First-principles data

compound  case  functional  remark  result
reaction Ru(Me-amd)2(CO)2* → Ru(CH3NC(CH3)NCH2)(Me-amd)(CO)2* + H* on Ru/Si-terminated CsCl-type RuSi(110)  Me-amd: N,N'-dimethylacetamidinate  harmonic transition-state theory on r2SCAN+rVV10//rev-vdW-DF2  the same calculation in rev-vdW-DF2 missed its lab check on barriers; no saddle, and the path may rise further  log10 of the forward rate constant in s⁻¹ (200 °C) 5.8; log10 of the forward rate constant in s⁻¹ (300 °C) 7.0; log10 of the forward rate constant in s⁻¹ (400 °C) 7.8; log10 of the backward rate constant in s⁻¹ (300 °C, per site at unit coverages) -5.0; log10 of the reaction probability per collision from the gas (300 °C) -2.7
surface step AlCl* + H* → Al* + HCl* on a RhAl(110) surface terminated by both Al and Rh  -  harmonic transition-state theory on optB88-vdW//rev-vdW-DF2  the same calculation in rev-vdW-DF2 missed its lab check on barriers; no saddle, and the path may rise further  log10 of the forward rate constant in s⁻¹ (200 °C, per site at unit coverages) -10.1; log10 of the forward rate constant in s⁻¹ (300 °C, per site at unit coverages) -6.0; log10 of the forward rate constant in s⁻¹ (400 °C, per site at unit coverages) -3.1; log10 of the backward rate constant in s⁻¹ (300 °C, per site at unit coverages) 12.8
loss of one H atom from adsorbed CH2CH2OH to the Ni(111) surface, leaving CH2CHOH* and H*  -  harmonic transition-state theory on r2SCAN+rVV10//rev-vdW-DF2  the same calculation in rev-vdW-DF2 missed its lab check on barriers  log10 of the forward rate constant in s⁻¹ (200 °C) 10.6; log10 of the forward rate constant in s⁻¹ (300 °C) 11.0; log10 of the forward rate constant in s⁻¹ (400 °C) 11.3; log10 of the backward rate constant in s⁻¹ (300 °C, per site at unit coverages) 7.2
loss of the CH3C(O)CHC(CH2)O ligand from Co(CH3C(O)CHC(CH2)O)* to give Co* + CH3C(O)CHC(CH2)O* on the Si termination of CoSi2(111)  -  harmonic transition-state theory on RPBE//rev-vdW-DF2  the saddle has no imaginary mode on a rigid slab; the surface itself rearranges; the barrier may be too low, as DFT didn't follow the whole path  log10 of the forward rate constant in s⁻¹ (200 °C) 5.8; log10 of the forward rate constant in s⁻¹ (300 °C) 6.8; log10 of the forward rate constant in s⁻¹ (400 °C) 7.5; log10 of the backward rate constant in s⁻¹ (300 °C, per site at unit coverages) 5.5